DFT results

crystal  system  theory  remark  total electron-impact ionization cross section at 70 eV [Å²]  total electron-impact ionization cross section at 100 eV [Å²]  total electron-impact ionization cross section at 200 eV [Å²]  total electron-impact ionization cross section at 500 eV [Å²]  total electron-impact ionization cross section at 1000 eV [Å²]
gaseous TiF2Cl  name: chlorodifluorotitanium  binary-encounter-Bethe (BEB) theory on Hartree-Fock orbitals with an ωB97M-V threshold  not checked against measurements; Hartree-Fock's electronic state may differ from DFT's; may be too high, from the shift of the highest orbital  8.63  8.66  7.29  4.54  2.82